K2SBr3Cl3 [Fmm2, orthorhombic]; DFT-r2SCAN; calculated band gap 1.76 eV
Al3Cu2Sr4(110) surface [C2/m, monoclinic], 15.5 Å film; DFT-HSE06; calculated band gap 0.00 eV
AgW [Cmme, orthorhombic]; HSEsol; calculated band gap 0.00 eV
AuCu2 [I41/amd], (001) surface, 11.5 Å film; DFT-r2SCAN; calculated band gap 0.00 eV
L12 Al3Ti; N12-SX; calculated band gap 0.00 eV; vs measured: Al3Ti (phase not stated): band gap 0 eV (metallic, no gap)
HfIrCoIn [F-43m], (110) surface, 6.7 Å film; HSEsol; calculated band gap 0.00 eV
BiZrSc [P4/nmm, tetragonal]; DFT-PBEsol; calculated band gap 0.00 eV
Ga4Zn8ScLa [C2/m, monoclinic]; DFT-PBEsol; calculated band gap 0.00 eV
ZnSc3N [Cmcm, orthorhombic]; DFT-r2SCAN; calculated band gap 0.00 eV
LiCl [P63/mmc]; HSE12s; calculated band gap 7.93 eV; vs measured: LiCl (rock-salt, Fm-3m): band gap 9.5 eV (approximate)
Al3In2PdY3(10-10) surface [P-62m, hexagonal], 18.5 Å film; DFT-HSE06; calculated band gap 0.00 eV
Ta5Pd [P4/mmm], (110) surface, 9.3 Å film; HISS+SOC; calculated band gap 0.00 eV
OsMgO4, (010) film, about 13 Å thick ({110} on the underlying tetragonal axes), with S for the outermost O; HISS; calculated band gap 0.00 eV
Pb16CaBa7 [Pm, monoclinic]; DFT-r2SCAN (remark: doubtful: the gap is so narrow that the bands may be crossed or inverted); calculated band gap 0.02 eV
In2Rh4LaCa [P-6m2, hexagonal]; DFT-r2SCAN; calculated band gap 0.00 eV
Al3Ag(100) surface [P4/nmm, tetragonal], 10.1 Å film; DFT-r2SCAN; calculated band gap 0.00 eV